Computed values

compound, space group, functional, result
HgAg2SCl2, "Cmc21, no. 36", r2SCAN+rVV10, hole effective mass along the b axis 1.1 m_0; effective mass of holes in the c direction 5.3 m_0; hole mass along the a-axis 6.5 m_0
MgTi, P4/nmm, r2SCAN, orbital-resolved DOS at EF for Ti 3d (eV⁻¹ per Ti atom) 0.77
Zn9Cu2Sc, "I41/amd, no. 141", r2SCAN, Zn–Zn nearest-neighbor distance 2.48 Å; nearest-neighbour bond length d(Cu–Zn) 2.49 Å; nearest-neighbour bond length d(Sc–Zn) 3.14 Å
CoBa2CsO4, "Cmcm, no. 63", HSE06, calculated lowest direct bandgap 2.99 eV
Ga2ZrSc, "Amm2, no. 38", r2SCAN, modulus of rigidity 63.4 GPa; Young's modulus 158 GPa; Poisson's ratio ν 0.24; theoretical density 5.86 g cm⁻³; bulk modulus (K) 102 GPa; elastic anisotropy (universal index) 0.91
Ba6Pd2PtAu, R3, r2SCAN, modulus of rigidity 9.8 GPa; Young's modulus 25.8 GPa; Poisson's ratio ν 0.31; theoretical density 5.82 g cm⁻³; bulk modulus (K) 23.1 GPa; elastic anisotropy (universal index) 0.19
Pt8Mg2As, "P4/mmm, no. 123", r2SCAN, "abs. cross section per particle volume (small sphere in water, 400–700 nm) 12 μm²/μm³; abs. cross section per particle volume (small sphere in water, 700–1350 nm) 3.3 μm²/μm³"
Pt2Pd2Fe3, "C2/m, no. 12", r2SCAN, ΔEf -0.21 eV/atom